Calculated properties

formula & case & method & remark & result \\
\hline
the aqueous cleavage of the Sc-O bond of Sc(OH)2(H2O)-OSi(OH)3 (a cluster model of a silicate of Sc) by HF2⁻ & 3 further explicit waters, etchant at 1 mol/L, a path on which the metal first binds the new group & LC-ωPBE-D3(BJ)/SMD//B3LYP-D4 & this method missed its lab check; the change with temperature is unreliable; the metal has fewer neighbors than in many solids, so may react far more easily than its film; the metal may hold too few waters; ωB97M-V's barriers on metals are below measured ones; forms with a further bridge, which can be much lower, were left out & lg(k/s⁻¹) per bond from Eyring theory at 80 °C and c(etchant) = 1 mol/L 6.1 \\
oxidation of the Si-Si bond in the silicon cluster model SiH2(SiH3)-SiH3 by H2O2 in aqueous solution & microsolvated by 4 additional H2O, c(etchant) = 1 mol/L, oxidation in multiple steps & DLPNO-CCSD(T)/CBS//B3LYP-D4 plus ωB97M-V/SMD solvation & this method missed its lab check; the change with temperature is unreliable & lg(k/s⁻¹) per bond from Eyring theory at 80 °C and c(etchant) = 1 mol/L -7.0 \\
HF-induced splitting of MoO2(OH)-OMoO2OH (MoO3 model cluster) at its Mo–O bond under aqueous conditions & pathway with the entering group first bound to the metal, at 1 M etchant with 6 more explicit waters & LC-ωPBE-D3(BJ)/SMD//B3LYP-D4 & this method missed its lab check; the change with temperature is unreliable; the metal has fewer neighbors than in many solids, so may react far more easily than its film; the metal may hold too few waters; ωB97M-V's barriers on metals are below measured ones; forms with a further bridge, which can be much lower, were left out & lg(k/s⁻¹) per bond from Eyring theory at 80 °C and c(etchant) = 1 mol/L 5.5 \\
solution-phase oxidation of the Ge-Ge linkage of Ge(GeH3)2(OH)-GeH3 (a molecular cluster representing germanium) by H2O2 together with NH3 in water & extra explicit H2O: 3, etchant: 1 M and preassociated, oxidation: multistep & LC-ωPBE-D3(BJ)/SMD//B3LYP-D4 & this method missed its lab check; the change with temperature is unreliable; ωB97M-V's barriers for Ge and SiGe are far above those from measured etch rates & base-10 logarithm of the per-bond Eyring rate in s⁻¹ at 80 °C and a pre-associated etchant concentration of 1 mol L⁻¹ -7.8 \\
aqueous Al-O scission with the HF/H3O⁺ pair as the etchant (AlF2(H2O)-OAl(OH)2(H2O) cluster for Al2O3) & with 3 extra waters treated explicitly, 1 mol L⁻¹ preassembled etchant, metal first coordinates the incoming group & ωB97M-V/C-PCM//B3LYP-D4 & this method missed its lab check; the metal has fewer neighbors than in many solids, so may react far more easily than its film; the metal may hold too few waters; ωB97M-V's barriers on metals are below measured ones; forms with a further bridge, which can be much lower, were left out & base-10 logarithm of the per-bond Eyring rate in s⁻¹ at 25 °C and a pre-associated etchant concentration of 1 mol L⁻¹ 5.1 \\
reaction Sn(CH3)(OH)2-OSn(OH)2CH3 + HCl (aqueous Sn–O cleavage, tin-oxo resist cluster model) & with 3 extra waters treated explicitly, 1 mol L⁻¹ preassembled etchant, metal first coordinates the incoming group & r2SCAN-D4/SMD//B3LYP-D4 & this method missed its lab check; the change with temperature is unreliable; the vibrations don't confirm a saddle; the metal has fewer neighbors than in many solids, so may react far more easily than its film; the metal may hold too few waters; ωB97M-V's barriers on metals are below measured ones; forms with a further bridge, which can be much lower, were left out & base-10 logarithm of the per-bond Eyring rate in s⁻¹ at 80 °C and a pre-associated etchant concentration of 1 mol L⁻¹ 10.1 \\
the aqueous oxidation of the Ge-Si bond of GeH2(SiH3)-SiH3 (a cluster model of SiGe) by H2O2 & 4 further explicit waters, etchant at 1 mol/L, multistep oxidation & r2SCAN-D4/SMD//B3LYP-D4 & this method missed its lab check; the change with temperature is unreliable; ωB97M-V's barriers for Ge and SiGe are far above those from measured etch rates & lg(k/s⁻¹) per bond from Eyring theory at 80 °C and c(etchant) = 1 mol/L -1.9 \\
aqueous cleavage of the Si-Sb bond of SiF3-SbH2 (a cluster model of antimony-doped silicon) by water & extra explicit H2O: 3, medium: pure water, mechanism: associative & LC-ωPBE-D3(BJ)/SMD//B3LYP-D4 & this method missed its lab check; the change with temperature is unreliable & log₁₀(k_TST/s⁻¹) per bond (pure H₂O, 80 °C) 2.9; log₁₀(k_TST/s⁻¹) per bond (pure H₂O, 160 °C) 3.4 \\
reaction of Hf(OH)3-NHHf(OH)3 (a model cluster for the oxidized hafnium nitride surface) with H2O2 in water that breaks the Hf–N bond without O–O cleavage & pathway with the entering group first bound to the metal, at 1 M etchant with 3 more explicit waters & r2SCAN-D4/SMD//B3LYP-D4 & this method missed its lab check; the metal has fewer neighbors than in many solids, so may react far more easily than its film; the metal may hold too few waters; ωB97M-V's barriers on metals are below measured ones; forms with a further bridge, which can be much lower, were left out & lg(k/s⁻¹) per bond from Eyring theory at 25 °C and c(etchant) = 1 mol/L 1.9 \\
aqueous cleavage of the Si-O bond of Si(CH3)2-O in the ring Si(CH3)2O(SiH2O)2 (a cluster model of a low-k organosilicate) by HF with H3O⁺ & extra explicit H2O: 3, etchant: 1 mol/L, preassociated, pathway: direct, no adduct & PBE0-D3(BJ)/SMD//B3LYP-D4 & this method missed its lab check; the change with temperature is unreliable & base-10 logarithm of the per-bond Eyring rate in s⁻¹ at 80 °C and a pre-associated etchant concentration of 1 mol L⁻¹ -1.7 \\
the aqueous cleavage of the Si-O bond of SiH2(GeH3)-OH (a cluster model of SiGe) by acid hydrolysis with H3O⁺ & 3 further explicit waters, etchant at 1 mol/L, associative path & LC-ωPBE-D3(BJ)/SMD//B3LYP-D4 & this method missed its lab check; the change with temperature is unreliable; probably too high, as the hydronium must stay beside the bond & lg(k/s⁻¹) per bond from Eyring theory at 80 °C and c(etchant) = 1 mol/L 4.1; lg(k/s⁻¹) per bond from Eyring theory at 160 °C and c(etchant) = 1 mol/L 4.2 \\
acid (H3O⁺) hydrolysis of the Ge–O bond of the Ge silicate cluster model GeF3–OSi(OH)3 in water & explicit solvation by 3 further H2O, 1 mol dm⁻³ etchant, by an associative mechanism & r2SCAN-D4/SMD//B3LYP-D4 & this method missed its lab check; the change with temperature is unreliable & lg(k/s⁻¹) per bond from Eyring theory at 80 °C and c(etchant) = 1 mol/L 7.0; lg(k/s⁻¹) per bond from Eyring theory at 160 °C and c(etchant) = 1 mol/L 6.2 \\
Si–Ge bond oxidation reaction between Si(OH)3-GeH3 (cluster representation of SiGe) and the aqueous H2O2/NH3 system & extra explicit H2O: 3, etchant: 1 M and preassociated, oxidation: multistep & r2SCAN-D4/SMD//B3LYP-D4 & this method missed its lab check; the change with temperature is unreliable; ωB97M-V's barriers for Ge and SiGe are far above those from measured etch rates & base-10 logarithm of the per-bond Eyring rate in s⁻¹ at 80 °C and a pre-associated etchant concentration of 1 mol L⁻¹ 4.8 \\
the aqueous cleavage of the Ge-O bond of GeH(GeH3)2-OH (a cluster model of germanium) by H3PO4 & 3 further explicit waters, etchant at 1 mol/L, associative path & PBE0-D3(BJ)/SMD//B3LYP-D4 & this method missed its lab check; rough, as its top isn't a saddle & lg(k/s⁻¹) per bond from Eyring theory at 25 °C and c(etchant) = 1 mol/L 4.0 \\
Ge–Si bond oxidation reaction between Ge(SiH3)(OH)2-SiH3 (cluster representation of SiGe) and the aqueous H2O2/NH3 system & extra explicit H2O: 3, etchant: 1 M and preassociated, oxidation: multistep & PBE0-D3(BJ)/SMD//B3LYP-D4 & this method missed its lab check; the change with temperature is unreliable; ωB97M-V's barriers for Ge and SiGe are far above those from measured etch rates & base-10 logarithm of the per-bond Eyring rate in s⁻¹ at 80 °C and a pre-associated etchant concentration of 1 mol L⁻¹ 3.4 \\
aqueous SiH(SiH3)2-H + HF2⁻ reaction (Si-H cleavage, Si cluster model) & A-type (associative) path, +1 explicit H2O, 1 M etchant & ωB97M-V/SMD//B3LYP-D4 & this method missed its lab check; the change with temperature is unreliable; rough, as its top isn't a saddle; with so few waters the barrier may be far off & lg(k/s⁻¹) per bond from Eyring theory at 80 °C and c(etchant) = 1 mol/L -0.1 \\